DFT results

Within PBEsol, Cl2KRb [Fm-3m, no. 225] (remark: without LO-TO splitting) is found to have a highest zone-center phonon frequency of 134 cm-1.
A substitutional Sn impurity at the Pt site in NaO4Pt3 [Pm-3n, no. 223] (1/12 substitution) was studied in BEEF-vdW, where its substitution energy equals -2.01 eV.
Within HSE06, La3YRu4Pb4Si4 [Cm] is found to have a volume of 21.8 Å³/atom.
Within r2SCAN, BBrCl4La4 [C2/m, no. 12] is found to have a shortest distance between two atoms of 2.675 Å.
A substitutional P impurity at the N site (next to 1 Y and 5 Zr) in N3YZr2 [I4/mmm, no. 139] (1/15 substitution) was studied in r²SCAN+rVV10, where its substitution energy equals 2.54 eV.
Within r2SCAN, an ultrathin sheet of ClHf3Se9TiZr (middle pair) is found to have a work function of 4.94 eV.
Within HSE06, a neutral Ti vacancy in Ba2FeO6Ti [Fm-3m, no. 225] (40-atom simulation cell, with respect to the elemental phases) (remark: doubtful: it includes the strain energy of another functional's geometry) is found to have a formation energy of 13.41 eV.
In3ScZr2 [Cmmm, no. 65] was studied in r2SCAN, where its lattice constant a equals 4.447 Å, its lattice constant b equals 13.37 Å and its lattice constant c equals 4.433 Å.
The neutral O interstitial in Mo2STe3 [P3m1, no. 156] (24 atoms per supercell) was studied in MS-B86bl, where its calculated gap between filled and empty levels equals 0.000 eV.
Within r2SCAN, a neutral Sc vacancy (next to 8 Au and 6 In) in Au3InSc2 [P-3m1, no. 164] (36 atoms per supercell) is found to have a density of states within about 0.4 eV of the Fermi level of 0.484 states/eV per atom.
A substitutional Ga impurity at the Zn site in Mg4Sr5Zn [P4/mmm, no. 123] (1/4 substitution) was studied in HSE06, where its density of states within about 0.4 eV of the Fermi level equals 0.718 states/eV per atom.
Experiment gives bulk TlBr (Pm-3m) a smallest direct gap of 3.02 eV. Within TM, an ultrathin sheet of TlBr (thallium bromide) [Cmcm, no. 63] (2-layer-thick film) is found to have a calculated smallest direct gap of 2.613 eV.
BaCoH6K [F-43m, no. 216] was studied in r2SCAN, where its lattice constant a equals 7.811 Å.
Within r2SCAN, the (100) surface of ScMn4P2 [P42/mnm] (13.5 Å film) (remark: doubtful) is found to have a mean distance to the nearest neighbour of 2.302 Å, a distance between the film's outermost nuclei of 13.12 Å and a shortest distance between two atoms of 2.205 Å.
Within MS0, a substitutional Pt impurity at the Au site (site 2 of 3) in Au3Pd4Y [Pmma, no. 51] (1/12 substitution) is found to have a density of states within about 0.4 eV of the Fermi level of 0.418 states/eV per atom.
CN2Nb6 [P312, no. 149] was studied in r2SCAN, where its density of states within about 0.4 eV of the Fermi level equals 0.340 states/eV per atom.